When interstitial Rh in amorphous HfAl2O5 (cell average, taking the minimum-energy configuration from each cell) is calculated with DD-PBE0 on r2SCAN geometries (remark: not checked against measurements; a learned potential made the glass), the transition level ε(3+/2+) measured from the VBM is 2.44 eV, the transition level ε(2+/+) measured from the VBM is 3.11 eV, the transition level ε(+/0) measured from the VBM is 4.48 eV and the transition level ε(0/-) measured from the VBM is 4.84 eV.